According to HSE06 + one-dimensional multiphonon theory, In on Si's site next to Pt on Si's site in diamond cubic Si (space group Fd-3m) (net spin 1 μB at charge 0 and 0 μB at charge -1) (remark: from an extrapolated curve; such values missed their lab check badly, and real capture can be far faster) has an electron capture cross section by direct multiphonon emission at room temperature for the defect in charge state 0 of 4.5e-17 cm², an electron capture cross section by direct multiphonon emission at 150 K for the defect in charge state 0 of 3e-18 cm², an electron capture cross section by direct multiphonon emission at 450 K for the defect in charge state 0 of 1.1e-16 cm², an electron capture coefficient Cn at room temperature by direct multiphonon capture, initial charge state 0 of 9.4e-10 cm³/s and an Ea of the electron capture cross section around 300 K, defect initially in charge state 0 of 0.07 eV. According to HISS + one-dimensional multiphonon theory with HSE06 coupling, a carbon–lanthanum defect pair (C_O–La_Hf) in monoclinic HfO2 (on the O site with 4 Hf neighbours at a mean 2.20 Å, net spin 1 μB at charge -2 and 0 μB at charge -3, in a metastable form at charge -3) (remark: the pair isn't bound at some charges; such values missed their lab check badly, and real capture can be far faster) has an electron capture cross section by direct multiphonon emission at room temperature for the defect in charge state -2 of 4.6e-21 cm².